First-principles data

- Ti2Al5 (C2/m), (100) surface, 17.0 Å film: DFT (r2SCAN) density of states within about 0.2 eV of the Fermi energy 0.664 states/eV per atom
- ScMoO2 (R-3m), (11-20) surface, 4.5 Å film: DFT (PBEsol) (remark: doubtful: a missing or small moment may come from starting with too little spin, or none) density of states within about 0.2 eV of the Fermi energy 0.595 states/eV per atom
- NiIr<sub>2</sub> (Pnma), (001)-oriented surface, 15.8 Å film: DFT-LDA density of states within about 0.2 eV of the Fermi energy 1.543 states/eV per atom
- Ag<sub>2</sub>SrSbAs (P4/nmm), (100)-oriented surface, 9.2 Å film: hybrid DFT (HSE06) density of states within about 0.2 eV of the Fermi energy 0.463 states/eV per atom
- SnRh<sub>5</sub> (C2/m), (010)-oriented surface, 7.8 Å film: DFT (r2SCAN) density of states within about 0.2 eV of the Fermi energy 1.530 states/eV per atom
- SnInRh<sub>2</sub> (I4/mmm), (100)-oriented surface, 8.7 Å film: hybrid DFT (HSE06) density of states within about 0.2 eV of the Fermi energy 0.372 states/eV per atom
- CrNb<sub>2</sub>Ta<sub>2</sub>N<sub>5</sub> (I4mm): DFT (PBEsol) (remark: not the ground state) density of states within about 0.2 eV of the Fermi energy 0.430 states/eV per atom, spin polarization near the Fermi level 5.65 %, arithmetic mean of the Voigt and Reuss shear moduli 152.2 GPa, polycrystalline Young's modulus (Hill) 395.2 GPa, single-crystal elastic constant C11 539.0 GPa, single-crystal elastic constant C12 314.4 GPa
- OsLi<sub>3</sub>O<sub>4</sub> (C2/m), (010)-oriented surface, 7.2 Å film: DFT (r2SCAN) (remark: not the ground state; doubtful) density of states within about 0.2 eV of the Fermi energy 0.173 states/eV per atom, spin polarization near the Fermi level -15.15 %